Within PBEsol (partly with r²SCAN force constants) + T-matrix, interstitial N in 3C-SiC (space group F-43m) (neutral, 1 unpaired electron) (remark: not checked against measurements; leaves out scattering by the defect's spin or reorientation; from a small supercell, whose images affect the defect strongly; rough, as its distortion may be an artifact of one k-point) is found to have a resonant frequency of phonon–defect scattering of 4.4 THz.

Within r²SCAN + T-matrix, a W atom occupying an Al lattice site (W(Al)) in 2H-AlN (charge +1, 2 unpaired electrons) (remark: not checked against measurements; the defect's scattering is probably a little low; a weak resonance can come from the cell's size; leaves out scattering by the defect's spin or reorientation) is found to have a resonant frequency of phonon–defect scattering of 2.3 THz.

Within r²SCAN + T-matrix, Co at a substitutional site (Co(C)) in diamond (C) (charge +1) (remark: not checked against measurements) is found to have a resonant frequency of phonon–defect scattering of 8.0 THz.

O on Si's site in diamond cubic Si (space group Fd-3m) (neutral, O relaxed off the site, like an interstitial beside a vacancy) was studied in HSE06 (partly with r²SCAN force constants) + T-matrix (remark: not checked against measurements; from a small supercell, whose images affect the defect strongly), where its resonant frequency of phonon–defect scattering equals 2.0 THz.